Computed values

NdBiO<sub>4</sub> (P2/c, #13) by DFT-r2SCAN → mean Nd Bader volume 15.9 Å^3, mean Bi Bader volume 13.6 Å^3, mean O Bader volume 14.0 Å^3
BaBe<sub>2</sub>Ge<sub>2</sub>O<sub>7</sub> (Pmn2<sub>1</sub>, #31) by DFT-r2SCAN → mean Ba Bader volume 24.1 Å^3, mean Be Bader volume 1.4 Å^3, mean Ge Bader volume 7.5 Å^3, mean O Bader volume 14.3 Å^3
CoTa<sub>2</sub>S<sub>5</sub> (Cmcm, #63) by r²SCAN+rVV10 → mean Co Bader volume 11.2 Å^3, mean Ta Bader volume 11.8 Å^3, mean S Bader volume 24.4 Å^3
BiMgF<sub>6</sub> (R-3, #148) by DFT-r2SCAN → mean Bi Bader volume 14.5 Å^3, mean Mg Bader volume 4.5 Å^3, mean F Bader volume 15.8 Å^3
Y2Ta2C3 (C2/m) by DFT-r2SCAN → mean Y Bader volume 14.3 Å^3, mean Ta Bader volume 17.4 Å^3, mean C Bader volume 15.1 Å^3
CaScPd<sub>6</sub> (P4/mmm, #123) by DFT-r2SCAN → mean Ca Bader volume 11.4 Å^3, mean Sc Bader volume 9.8 Å^3, mean Pd Bader volume 18.3 Å^3
C7H14INaO6 (C2221) by r²SCAN+rVV10 → mean Na Bader volume 8.2 Å^3, mean H Bader volume 5.6 Å^3, mean C Bader volume 6.6 Å^3, mean O Bader volume 15.5 Å^3, mean I Bader volume 53.7 Å^3
Pt<sub>6</sub>Cu<sub>5</sub>P (C2/m, #12) by DFT-r2SCAN → mean Pt Bader volume 16.6 Å^3, mean Cu Bader volume 10.0 Å^3, mean P Bader volume 11.3 Å^3
Cs<sub>2</sub>LiPuAt<sub>6</sub> (Fm-3m, #225) by r²SCAN+rVV10 → mean Cs Bader volume 44.7 Å^3, mean Li Bader volume 4.2 Å^3, mean Pu Bader volume 23.3 Å^3, mean At Bader volume 57.9 Å^3
SrCa<sub>2</sub>CrF<sub>8</sub> (Pmmm, #47) by r²SCAN+U → mean Sr Bader volume 15.8 Å^3, mean Ca Bader volume 11.5 Å^3, mean Cr Bader volume 10.6 Å^3, mean F Bader volume 14.3 Å^3
C<sub>13</sub>H<sub>8</sub>BrNO<sub>3</sub>S (P-1, #2) by r²SCAN+rVV10 → mean C Bader volume 10.1 Å^3, mean H Bader volume 5.8 Å^3, mean O Bader volume 16.9 Å^3, mean N Bader volume 7.3 Å^3, mean S Bader volume 25.7 Å^3, mean Br Bader volume 36.0 Å^3
CoPd2Te6 (P-31m) by r²SCAN+rVV10 → mean Co Bader volume 12.1 Å^3, mean Pd Bader volume 18.4 Å^3, mean Te Bader volume 27.6 Å^3
FeVTe2 (Pmna) by r²SCAN+rVV10 → mean Fe Bader volume 12.8 Å^3, mean V Bader volume 12.1 Å^3, mean Te Bader volume 35.0 Å^3
KCdPuTe<sub>3</sub> (Cmcm, #63) by r²SCAN+rVV10 → mean K Bader volume 22.9 Å^3, mean Cd Bader volume 22.3 Å^3, mean Pu Bader volume 23.2 Å^3, mean Te Bader volume 46.6 Å^3
CdAu<sub>2</sub>Br<sub>8</sub> (C2/c, #15) by r²SCAN+rVV10 → mean Cd Bader volume 17.0 Å^3, mean Au Bader volume 21.4 Å^3, mean Br Bader volume 34.2 Å^3
C<sub>22</sub>H<sub>16</sub>N<sub>2</sub>O<sub>2</sub> (P-1, #2) by r²SCAN+rVV10 → mean C Bader volume 9.4 Å^3, mean H Bader volume 6.1 Å^3, mean O Bader volume 16.3 Å^3, mean N Bader volume 12.8 Å^3
Y<sub>3</sub>ZnSi<sub>2</sub> (Pnma, #62) by DFT-r2SCAN → mean Y Bader volume 17.6 Å^3, mean Zn Bader volume 20.8 Å^3, mean Si Bader volume 31.3 Å^3
MgNiSi<sub>2</sub>O<sub>6</sub> (C2/c, #15) by r²SCAN+U → mean Mg Bader volume 4.8 Å^3, mean Ni Bader volume 8.6 Å^3, mean Si Bader volume 2.8 Å^3, mean O Bader volume 13.6 Å^3
Zr3Ge (I-4) by DFT-r2SCAN → mean Zr Bader volume 19.7 Å^3, mean Ge Bader volume 25.7 Å^3
YZrSn (P4/nmm, #129) by DFT-r2SCAN → mean Y Bader volume 18.1 Å^3, mean Zr Bader volume 21.4 Å^3, mean Sn Bader volume 39.4 Å^3
orthoenstatite-type magnesium metagermanate by DFT-r2SCAN → mean Mg Bader volume 4.7 Å^3, mean Ge Bader volume 7.8 Å^3, mean O Bader volume 14.6 Å^3
C<sub>5</sub>H<sub>9</sub>Cl<sub>5</sub>MoNO<sub>2</sub> (P2<sub>1</sub>, #4) by r²SCAN+rVV10 → mean N Bader volume 10.4 Å^3, mean H Bader volume 5.3 Å^3, mean Mo Bader volume 11.9 Å^3, mean C Bader volume 7.7 Å^3, mean O Bader volume 17.4 Å^3, mean Cl Bader volume 30.2 Å^3
Mn<sub>3</sub>Au<sub>5</sub> (C2/m, #12) by DFT-r2SCAN → mean Mn Bader volume 11.3 Å^3, mean Au Bader volume 20.1 Å^3
SrZnBi2 (I4/mmm, tetragonal) by r²SCAN+rVV10 → mean Sr Bader volume 20.6 Å^3, mean Zn Bader volume 18.6 Å^3, mean Bi Bader volume 38.9 Å^3